DFT (PBEsol) predicts that cassiterite (SnO2) (-0.75% biaxial strain in the (100) plane) (remark: without LO-TO splitting) has a highest phonon wavenumber at q = 0 (without LO–TO splitting) of 738 cm^-1. In experiments on unstrained SnO2 (rutile, P42/mnm), the highest zone-centre phonon is 776 cm⁻¹ (single crystal, B2g, Raman).
r2SCAN+SOC predicts that BaCaSi4 (I-4m2) has a formation enthalpy of -0.37 eV/atom.
DFT (r2SCAN) gives wurtzite CdSe (P63mc) (-2.25% uniaxial strain along [11-20]) an a-axis lattice constant of 4.354 Å, a cell length c of 7.120 Å, a ρ_calc of 5.531 g/cm^3, a ⟨dNN⟩ of 2.649 Å, a minimum first-shell distance around Cd of 2.649 Å and a maximum distance from Cd to its first-shell neighbors of 2.659 Å. Experimentally, unstrained CdSe (cadmoselite, wurtzite type, P63mc) has a density of 5.66 g/cm³ (X-ray density). Experimentally, unstrained CdSe (hexagonal, point group 6mm, P63mc) has a = 4.3 Å (single crystal).
DFT (PBEsol) predicts that Zn4PdCu2 (I4/mmm, No. 139) (on the lattice of Ir2PdZn4) has a computed VBM–CBM gap of 0.00 eV.
rVV10 gives TeSe2 (C2, No. 5) (+1.6% uniaxial strain along [010], other dimensions held) (remark: doubtful: it relaxed to a cell whose proportions differ from the given one's by over 8%) a total energy per atom referenced to zero strain of 0.872 meV atom⁻¹ and an applied uniaxial stress (σ > 0 for tension) of 0.564 GPa.
AM05 gives In2BNAs2 (Cm, No. 8) a density of states within about 0.2 eV of the Fermi energy of 0.084 states/eV per atom.
DFT (r2SCAN) gives chalcopyrite AlAgSe2 (I-42d, No. 122) (+2% uniaxial strain along [001], other dimensions held) a static dielectric constant ε0 of 8.6.
LDA (VWN) gives ZnMg3Se4 (R-3m, No. 166) a computed minimum direct energy gap of 1.135 eV.
MACE-MPA-0 (machine-learned potential) predicts that Sc3Ag2Zn (P4/mmm) has a compression modulus of 68 GPa.
DFT-LDA gives WB (P21/m) a density of states within about 0.4 eV of the Fermi energy of 0.380 states/eV per atom.
r2SCAN+rVV10 predicts that rhombohedral graphite (C) (R-3m) (remark: doubtful: the k-mesh, or the interpolation on it, may be too coarse; without LO-TO splitting) has a highest phonon wavenumber at q = 0 (without LO–TO splitting) of 1594 cm^-1. Experiment gives C (diamond, Fd-3m) a highest zone-centre phonon of 1332 cm⁻¹ (single crystal, Raman).
hybrid DFT (HSE06) gives GeC2Si5 (I-4, No. 82) a ρ_calc of 3.363 g/cm^3, a ⟨dNN⟩ of 2.036 Å, an a-axis lattice constant of 4.946 Å, a cell length c of 9.572 Å, an average distance from Ge to its 4 nearest neighbors of 2.350 Å and an average distance from C to its 4 nearest neighbors of 1.939 Å.